Computed values

At the HSE06 hybrid DFT level, a platinum interstitial defect in GaAs (charge +1, spin 1/2, about C1 symmetry, nucleus: As with 4 Ga at 2.41 to 2.47 Å, 3.93 Å from the atom with the most spin) (remark: the isotropic part lacks core polarization; in a test radical the isotropic part was over 25% off the all-electron value) shows a ⁷⁵As principal hyperfine coupling constant of smallest magnitude of 7.41 MHz, an intermediate-magnitude principal value of the ⁷⁵As hyperfine tensor of 8.35 MHz and a ⁷⁵As principal hyperfine coupling constant of largest magnitude of 42.5 MHz.